Simulation summary

crystal & case & method & remark & result \\
\hline
amorphous SiO$_2$ slab bearing 4.1 OH per square nanometer of surface & band of the O-H stretch of hydrogen-bonded OH bonded to Si (the higher in wavenumber of 2 such; one mode per cell) at the reacting site after the step O-H* + Si(nPr)(OMe)3 → O-Si(OMe)3* + C3H8, in-plane cell area of 1.5 nm² & r2SCAN+rVV10 & such values missed their lab check in r2SCAN+rVV10; one small patch, and a learned potential made the glass; the product may have lower forms & vibrational frequency in the harmonic approximation 3497 1/cm; harmonic frequency with H replaced by D 2546 1/cm \\
interstitial H in amorphous In-Y oxide (In:Y = 5:1) & - & DFT-r2SCAN & a learned potential made the glass; not checked against measurements & standard deviation over sites of the lowest single-hop barrier for proton transfer to another O, charge +1 0.25 eV \\
•N≡Ga2Al dangling bond with an added H, near the interface of Si$_3$N$_4$ on polar-face Al$_{0.25}$Ga$_{0.75}$N & 1.1 Å deep in Al$_{0.25}$Ga$_{0.75}$N, interface 2, N-face (000$\bar{1}$) Al$_{0.25}$Ga$_{0.75}$N/Si$_3$N$_4$ & HISS & one site in one model; a lower structure may be missing; not checked against measurements & ΔE(passivation) with H$_2$ molecules as the source or sink of atoms, for ε$_F$ at midgap in Al$_{0.25}$Ga$_{0.75}$N (negative values exothermic) -2.33 eV \\
near-interface O vacancy complexed with 2 H atoms at o-Hf$_{0.5}$Zr$_{0.5}$O$_2$(100)/a-Al$_2$O$_3$ & in the amorphous Al$_2$O$_3$, 0.0 Å away from interface 1 & DFT-r2SCAN & one site in one model; a lower structure may be missing; binding against interstitial H probably comes from the glass's unlike sites, not an attraction; not checked against measurements & binding energy (positive if bound) relative to 2 separate atoms of interstitial H 6.5 Å into the orthorhombic Hf0.5Zr0.5O2 (Fermi level at mid-gap of orthorhombic Hf0.5Zr0.5O2) 0.93 eV \\
amorphous Ga$_2$O$_3$ & O atom (bonded to 3 Ga; 3.62 Å from the defect) at an O vacancy holding one H (charge -1; as H on metal; the missing O was bonded to 3 Ga; nearest metals Ga at 1.7 Å, Ga at 1.9 Å, Ga at 2.1 Å, Ga at 3.1 Å and Ga at 3.3 Å) & HSE06 on r2SCAN geometries & such values missed their lab check; a learned potential made the glass; metals trap two of the electrons; includes a lasting rearrangement of the glass & ¹⁷O C_Q 6.05 MHz \\
reactant complex of the gas-phase oxidative addition MoHCp(CO)2 + HCl → MoH2CpCl(CO)2 & spin-zero state & PBE0-D3(BJ)//ωB97X-D3(BJ) & not checked against measurements & enthalpy change from the free reactants at 298 K -58.4 kJ mol⁻¹ \\
surface reaction N$_2$H$_4$(ads) + F(ads) → NH$_2$NH(ads) + HF(ads) on Mo(321) bearing 10.8 preadsorbed F per nm² & in-plane cell area 1.11 nm² & rev-vdW-DF2 & this method missed its lab check on clean surfaces' barriers; the layer rearranges into a higher form than its reference, and a lower one may exist & E$_{TS}$ − E$_{IS}$, with the reactants adsorbed separately as the initial state 0.94 eV \\
amorphous In-Zn oxide (In:Zn = 2:1) & O atom (bonded to 2 In and 2 Zn; 3.74 Å from the defect) at interstitial H (charge +1; as a hydroxyl; nearest metals In at 2.5 Å, In at 2.6 Å, Zn at 2.7 Å, In at 2.8 Å and Zn at 2.9 Å) & HSE06 on r2SCAN geometries & such values missed their lab check; a learned potential made the glass & ¹⁷O C_Q 2.12 MHz \\